DFT results

Crystal; Symmetry; Theory; Remark; Highest optical phonon frequency at Γ [cm^-1]
Y₂ZnIn; Fm3̄m; LDA; without LO-TO splitting; 162
CdHg3SSeTe2; Cm; PBEsol; without LO-TO splitting; 248